Calculated properties

| formula | space group | system | functional | result |
|---|---|---|---|---|
| orthorhombic LaScO3 | - | uniaxial strain ε = +1.5% along [001] | PET-OMat-S (machine-learned potential) | strain-induced change in total energy 1.932 meV atom⁻¹; uniaxial tensile stress (negative in compression) 3.084 GPa |
| Mg2SnO4 | Pbam, no. 55 | - | rigid-ion Morse (force field) | Debye temperature derived from elastic moduli 581.2 K |